HfS₂Se₂Zr (Pm), free-standing 2D crystal, 2L | r2SCAN+D3(BJ) (remark: doubtful) | EA 5.08 eV
Ta₆Nb₅ intermetallic (C2/m), (100) face, d_slab = 17.6 Å | r2SCAN+rVV10 | work function φ 3.62 eV
CdInPS (11-20) (R3m), d_slab = 8.3 Å | DFT (r2SCAN) | surface energy σ 0.57 J/m2
α-sodium monouranate (100), d_slab = 5.7 Å | hybrid DFT (HSE06) | EA 2.38 eV
Cu2ZnSnS4 (I-4), Se substituting for Cu (site 1 of 2), 1 in 8 | r2SCAN+D3(BJ) (remark: doubtful: the moment doesn't fit the electron count, so bands are partly filled on this k-mesh) | net spin magnetic moment per cell 0.866 Bohr magnetons | maximum site-projected spin moment 0.229 Bohr magnetons
CaAl2B2O7 (R-3c) | DD-PBE0 | theoretical band gap E_g 8.76 eV
FePtNi, (100) film, about 8 Å thick (on the ordered crystal's own axes), with Co for the outermost Fe | hybrid DFT (HSE06) | theoretical band gap E_g 0.00 eV
chromium palladium telluride (Cr₂PdTe₆) (P-31m), free-standing 2D crystal, 2L | r2SCAN+rVV10 | density of electronic states g(E) within roughly 0.2 eV on either side of the Fermi level 0.356 states/eV per atom | spin polarization near E_F 14.27 % | maximum site-projected spin moment 3.076 Bohr magnetons
Na2LaSbS4 (P2/m) | PET-OMAD-S (machine-learned potential) | E_form -1.22 eV atom⁻¹
HfS₂SnTe₂ (P-3m1) | r2SCAN+rVV10 (remark: doubtful) | density of electronic states g(E) within roughly 0.4 eV on either side of the Fermi level 0.182 states/eV per atom
HfTa3C2As2 (P3m1), Pb substituting for As (next to 3 Hf and 3 Ta), 1 in 8 | DFT (LDA) (remark: doubtful: it includes the strain energy of another functional's geometry) | substitution energy E_sub 2.74 eV
La₂AgIn₃ intermetallic (P3m1), (11-20) face, d_slab = 4.9 Å | hybrid DFT (HSE06) (remark: doubtful: it includes the strain energy of another functional's geometry) | surface energy σ 1.00 J/m2
cesium gallium chloride (CsGaCl₃) (P-1), (010) face, d_slab = 13.3 Å | DFT (r2SCAN) | EA 1.74 eV
Mo₂S₃Se₅Sn₂ (Pm) | hybrid DFT (HSE06) | theoretical band gap E_g 0.00 eV
Ca4Pd2Au (R-3m), (10-11) surface, 12.7 Å film | r2SCAN+SOC | density of electronic states g(E) within roughly 0.2 eV on either side of the Fermi level 0.491 states/eV per atom
Cl₂Cs₂F₄Ti (010) (C2/m), d_slab = 10.3 Å | hybrid DFT (HSE06) | theoretical E_g^dir 4.784 eV
epsilon-dititanium nitride, neutral titanium vacancy defect, 24-atom supercell, Ti-rich conditions | revTPSS (remark: doubtful: it includes the strain energy of another functional's geometry) | ΔE_f 4.18 eV
Al5As3Sb2 (Cm), (010) surface, 8.3 Å film | hybrid DFT (HSE06) | surface energy σ 0.68 J/m2
V₈Ru intermetallic (I4/mmm), (110) face, d_slab = 12.6 Å | WC | work function φ 4.40 eV
SrScPt₂In intermetallic (I-4m2), neutral scandium vacancy defect, 25-atom supercell, elemental reference states | PET-OMAD-S (machine-learned potential) | ΔE_f 2.09 eV
CoNiW2P4 (P-3m1), neutral Ni-on-Co antisite, 32-atom cell, from the pure elements | DFT (r2SCAN) | ΔE_f 0.02 eV
beryllium sulfide (BeS) (P-3m1) | PET-OMat-S+D3(BJ) (machine-learned potential) | mean atomic volume 15.1 Å³ per atom
calcium ruthenium cobalt arsenide (CaRuCoAs₂) (I-4m2) | DFT (PBEsol) | a 3.963 Å | lattice constant c 10.74 Å | crystal density 6.889 g/cc | average nearest-neighbor distance 2.516 Å | minimum atomic pair distance r_min 2.361 Å
TlTaSe3 (Pnma), (010) surface, 5.4 Å film | hybrid DFT (HSE06) | average nearest-neighbor distance 2.496 Å | film thickness (nucleus to nucleus) 6.921 Å | minimum atomic pair distance r_min 2.292 Å